| Compound | Symmetry | Case | Theory | Remark | Result |
|---|---|---|---|---|---|
| InPd | P63/mmc | - | HSE03 | - | volume per atom 20 Å^3/atom |
| CrRu2Zn | Fm-3m | under 10 GPa | r²SCAN-L | - | D(E) averaged from about 0.2 eV below to about 0.2 eV above EF 0.703 states/eV per atom; average Fermi velocity 2.774 10⁵ m/s |
| ZrWSi | Pnma | - | DFT-PBEsol | - | ΔEf -0.7 eV per atom |
| IrRhIn2 | Fm-3m | - | hybrid DFT (HSE06) | - | D(E) averaged from about 0.2 eV below to about 0.2 eV above EF 0.409 states/eV per atom; average Fermi velocity 5.006 10⁵ m/s |
| Hg2SbI2 | P-1 | - | r²SCAN+D3(BJ) | - | computed E_gap 1.5 eV |
| K2LaBiSe4 | P2/m | - | DFT-PBEsol | doubtful | directional harmonic mean hole mass ⟨1/mh*⟩⁻¹ 0.860 m₀ |
| Sr2CuSi | Amm2 | - | DFT-PBEsol | without LO-TO splitting | highest-frequency Γ mode without LO–TO splitting 315 cm⁻¹ |
| Pt3Au2 | P-3m1 | under biaxial strain of +2% in the (11-20) plane | DFT (r2SCAN) | - | D(E) averaged from about 0.2 eV below to about 0.2 eV above EF 0.855 states/eV per atom; strain energy per atom 11.05 meV per atom; mean in-plane stress σ∥ (positive = tensile) 5.681 GPa |